Calculated properties

At the r²SCAN level, rhombohedral Co2PtSi4 (R-3m, No. 166) shows a width of hyperbolic range of 0.00 eV and a mean interband ε2 from 800 to 2500 nm of 19.
According to r2SCAN+rVV10, C16H12Cl2O2 (P-1) has a hole mass (at 12° from the normal to the bc plane) of 4.2 m_e, a hole mass (at 13° from b) of 13 m_e and a hole mass (at 12° from c) of 25 m_e.